| Crystal | Symmetry | Functional | Remark | ΔH_f [eV/atom] | observed |
|---|---|---|---|---|---|
| GaSc₃YN₅ | Cm, monoclinic | PET-OMat-S (machine-learned potential) | - | -1.5 | - |
| AlAsO₄ | P3₂21, trigonal | DFT-PBEsol | doubtful | -2.0 | formation enthalpy = -2.4721 eV/atom (298.15 K) |
| AuCuTe₂ | R3̄m, rhombohedral | DFT-PBEsol | - | 0.0 | - |
| Nb₂LiNaO₆ | R3, rhombohedral | DFT-r2SCAN | doubtful: it includes the strain energy of another functional's geometry | -2.7 | - |
| Al₆WTi | P4/mmm, tetragonal | DFT-PBE | - | -0.3 | - |
| AlCuAg₂ | I4̄m2, tetragonal | r²SCAN+rVV10 | - | 0.0 | - |
| AlB₃N₄ | Imm2, orthorhombic | rVV10 | - | -0.9 | - |
| ordered Cd₀.₂₅Mg₀.₇₅O | P4mm, tetragonal | MACE-MPA-0 (machine-learned potential) | doubtful: it includes the strain energy of another functional's geometry | -1.9 | - |
| Cu₂BaAs₂ | I4/mmm, tetragonal | SevenNet-l3i5 (machine-learned potential) | - | -0.5 | - |
| S₂MoO₉ | P3̄m1, trigonal | DFT-PBEsol | - | -0.8 | - |
| ScAuO₃ | C2/c, monoclinic | DFT-r2SCAN | doubtful: it includes the strain energy of another functional's geometry | -1.9 | - |
| Zr₂Nb₄C₃ | C2/m, monoclinic | DFT-PBE | - | -0.6 | - |